First-principles data

PBEsol+DMFT gives 3R-NiAgO2 (R-3m) a largest lasting magnetic moment of any d shell in the paramagnetic regime of 1.134 μB, a largest instantaneous d-shell moment m_inst of 1.559 μB and a m*/m_band of 3.534.

DFT-PBEsol gives Bi3Nb4Zr4Sb (Amm2) a formation energy from the elements of -0.32 eV per atom.

DFT-HSE06 gives a Te dopant on a Cu site in chalcopyrite GaCuS2 (I-42d) (1 out of 8) (remark: doubtful) a theoretical largest E_g near the Fermi energy of 0.978 eV. Experimentally, undoped GaCuS2 (I-42d) has a band gap of 2.4 eV.

DFT-r2SCAN predicts that Mg substituting for In (site 4 of 5) in In5BN3P3 (P3m1) (5% Mg) has a lattice constant a of 3.660 Å, a lattice parameter c of 18.57 Å, a mean dopant-site bond length (CN = 4) of 2.151 Å and an atomic volume change ΔΩ/Ω_0 of -0.997 %.

DFT-PBEsol predicts that N substituting for C (site 1 of 2) in GeSi11C2 (R3m) (1 in 6) has a substitution energy of -1.48 eV.

DFT (LDA) predicts that a (10-10)-oriented surface of AlZn3Y4 (R-3m) (7.2 Å slab) has a DOS within ~0.2 eV of E_F of 1.054 states/eV per atom.

DFT-r2SCAN predicts that neutral H in an interstitial position in Al3MoNb2N6 (P3m1) (pure-element reservoirs, 48-atom supercell) (remark: doubtful: the cells may differ in a second way, such as a distortion that only some of them made, so their differences needn't come from the stated change) has a ΔE_f of -0.82 eV.

HSEsol predicts that a (001)-oriented surface of Ti2Ge (P4/nmm) (14.2 Å slab) has a theoretical energy band gap of 0.00 eV.

DFT (LDA) predicts that a Fe dopant on a Ru site in AlRu2Nb (Fm-3m) (1 out of 16) has a DOS within ~0.4 eV of E_F of 0.147 states/eV per atom.

DFT-HSE06 gives a neutral Sn vacancy in SnSi2Ge3 (Cc) (36-atom cell, from the pure elements) (remark: doubtful: it includes the strain energy of another functional's geometry) a ΔE_f of 3.34 eV.

HSE12s gives a (101)-oriented surface of Fe2CaSi2 (I4/mmm) (10.8 Å slab) a theoretical energy band gap of 0.00 eV.

DFT-HSE06 predicts that a (100)-oriented surface of RhSrBaO3 (C2/m) (19.6 Å slab) (remark: doubtful) has a work function φ of 2.55 eV.

MACE-MPA-0 (machine-learned potential) predicts that PtSrO3 (Cmcm) (remark: without LO-TO splitting) has a highest-frequency Γ mode without LO–TO splitting of 531 1/cm.

DFT-HSE06 predicts that Sb substituting for Ge in SrMgIrGe2 (I-4m2) (1 in 10) has a DOS within ~0.4 eV of E_F of 0.429 states/eV per atom.

HSEsol gives a (110)-oriented surface of RhLiNa2H6 (Fm-3m) (5.1 Å slab) a theoretical energy band gap of 4.33 eV.

DFT-HSE06 gives Sn substituting for In (11-fold site) in CaPdIn5 (P4/mmm) (1 in 20) a DOS within ~0.4 eV of E_F of 0.331 states/eV per atom.